compound & symmetry & system & method & remark & result \\
\hline
HfO2 & Pca21 & F on O's site, on the O site with 3 Hf neighbours at a mean 2.10 Å, net spin 1 μB at charge 0 and 0 μB at charge -1, in a metastable form at charge 0 & HISS + one-dimensional multiphonon theory with HSE06 coupling & one charge is never the lowest (negative U); near or past the s-wave limit, so it only shows fast capture; such values missed their lab check badly, and real capture can be far faster & direct multiphonon electron capture cross-section at 300 K, charge state 0 1.3e-14 cm² \\
amorphous Si₃N₄ with surface densities of 4.3 NH₂ and 4.3 NH per nm² & - & reaction triazole → C2H2N3* + H* (by N-H scission, opening one of the surface's Si-N bonds; triazole = 1,2,4-triazole), surface cell area 1.16 nm², p = 10 Pa & transition-state theory on HSE06-D3(BJ)//r2SCAN+rVV10 & r2SCAN+rVV10 missed its lab check on sticking probabilities; a lower path may exist; an unconfirmed saddle; its edge-sharing tetrahedra may be unusually reactive; one patch of a glass that a learned potential made; the product can fall back, so it assumes a further step that takes 1 s; the slab has a lower form; with estimated vibrations & common logarithm of the net per-site reaction rate in s⁻¹ at 150 °C, competition from other reactions ignored -3.4; common logarithm of the net per-site reaction rate in s⁻¹ at 250 °C, competition from other reactions ignored -5.3; common logarithm of the net per-site reaction rate in s⁻¹ at 350 °C, competition from other reactions ignored -6.7; common logarithm of the net per-site reaction rate in s⁻¹ at 450 °C, competition from other reactions ignored -7.6 \\
di-sec-butylamine adsorbed on hydroxylated α-Al2O3(0001), with 15.3 bridging OH per nm² & - & molecular adsorption, coverage 0.73 nm⁻² & HSE06-D3//r2SCAN+rVV10 & not checked against measurements & adsorption energy E_ads (negative = exothermic) -0.98 eV \\
lanthanum disilicide & I4₁/amd & Si interstitial & RPBE + transition-state theory with r2SCAN vibrations & the same calculation in r2SCAN missed its lab check on diffusion in compounds; a lower path may exist & log10 D_defect (cm²/s) at 300 °C, in-plane (⊥ c) -7.6 \\